DFT results

When Tl2CS in R-3m is calculated with PET-MAD-S 1.6 (machine-learned potential), the ΔH_f is 0.84 eV/atom.